{"compound": "gas-phase dissociative ionization e⁻ + SiMe3(dmae) → SiMe3 + dmae⁺ (rearranged) + 2 e⁻", "system": "dmae: 2-dimethylaminoethoxo", "method": "PBE0-D3(BJ)//ωB97X-D3(BJ)", "remark": "not checked against measurements", "thermodynamic threshold (T = 0 K) [eV]": 9.71}
{"compound": "gas-phase ion-pair formation e⁻ + MoO(Me-amd)2 → MoO(Me-amd)⁺ + Me-amd⁻ + e⁻", "system": "Me-amd: N,N'-dimethylacetamidinato", "method": "PBE0-D3(BJ)//ωB97X-D3(BJ)", "remark": "not checked against measurements", "thermodynamic threshold (T = 0 K) [eV]": 9.30}
{"compound": "the gas-phase dissociative electron attachment e⁻ + MoCpBr2 → MoCpBr + Br⁻", "method": "r2SCAN-D4//ωB97X-D3(BJ)", "remark": "not checked against measurements", "thermodynamic threshold (T = 0 K) [eV]": 0.19}
{"compound": "the gas-phase ion-pair formation e⁻ + BF3(py) → BF3⁻ + pyridine⁺ + e⁻", "system": "py: pyridine", "method": "B2GP-PLYP-D3(BJ)//ωB97X-D3(BJ)", "remark": "not checked against measurements", "thermodynamic threshold (T = 0 K) [eV]": 10.71}
{"compound": "ZrF(OH)2 + F⁻ channel of DEA to gaseous ZrF2(OH)2", "method": "r2SCAN-D4//ωB97X-D3(BJ)", "remark": "not checked against measurements", "thermodynamic threshold (T = 0 K) [eV]": 3.39}
{"compound": "gas-phase negative ion formation via e⁻ + IrHF2 → IrHF⁻ + F", "method": "ωB97M-V//ωB97X-D3(BJ)", "remark": "not checked against measurements", "thermodynamic threshold (T = 0 K) [eV]": 2.12}
{"compound": "gas-phase dissociative electron attachment e⁻ + TiCpBr → TiCp⁻ + Br", "method": "CCSD(T)//ωB97X-D3(BJ)", "remark": "not checked against measurements; a ground state's spin is unsure", "thermodynamic threshold (T = 0 K) [eV]": 4.30}
{"compound": "Ta(CF3)Cl3 + Cl⁻ channel of DEA to gaseous Ta(CF3)Cl4", "method": "B2GP-PLYP-D3(BJ)//ωB97X-D3(BJ)", "remark": "not checked against measurements", "thermodynamic threshold (T = 0 K) [eV]": 0.32}